Simulation summary

compound & space group & method & result & experiment \\
\hline
α-PbO2-type ZnF$_{2}$ & - & r²SCAN & gap slope with pressure 14.6 meV/GPa; calculated gap slope with log volume -1.61 eV; calculated least direct gap slope with log volume -1.56 eV; hydrostatic bulk modulus 110 GPa & ZnF2 (P42/mnm): bulk modulus = 105 GPa \\
Mg$_{5}$Sn$_{6}$ & C2/m & r²SCAN & electrons per atom (filled shells, Sn 5s) 1.7; band centre from the Fermi level (filled shells, Sn 5s) -6.95 eV; electrons per atom (filled shells, Sn 5p) 3.2; band centre from the Fermi level (filled shells, Sn 5p) -2.60 eV & - \\
Ca$_{2}$Ni$_{3}$PdGe$_{4}$ & P$\bar{4}$m2 & r²SCAN & nearest neighbours (Ni–Ge) 2.36 Å; nearest neighbours (Pd–Ge) 2.46 Å; nearest neighbours (Ca–Ge) 3.14 Å & - \\
Na3PbCl6 & R-3 & r2SCAN+rVV10 & calculated least direct gap 0.64 eV; calculated band gap with spin-orbit coupling 0.56 eV & - \\
La2Ag2Sn3 & Cmcm & r²SCAN & electrons per atom (filled shells, Sn 5s) 1.4; band centre from the Fermi level (filled shells, Sn 5s) -7.78 eV; electrons per atom (filled shells, Sn 5p) 3.0; band centre from the Fermi level (filled shells, Sn 5p) -2.65 eV & - \\
TaRhIrPd & Pmmm & r²SCAN & mean Bader basin volume (Ta) 12.1 Å³; mean Bader basin volume (Rh) 15.1 Å³; mean Bader basin volume (Ir) 17.4 Å³; mean Bader basin volume (Pd) 14.7 Å³ & - \\
Ca$_{4}$Zn$_{3}$Al & R$\bar{3}$m & r²SCAN & states at the Fermi level 0.65 per eV per atom & - \\
LuBiO4 & I41/a & r²SCAN & quadrupole coupling size (Bi) 194 MHz; highest NQR line (Bi) 32.3 MHz; field gradient Vzz (O) 12.8 ×10²¹ V/m²; field gradient's asymmetry (O) 0.07; quadrupole coupling size (O) 7.93 MHz; highest NQR line (O) 2.38 MHz & - \\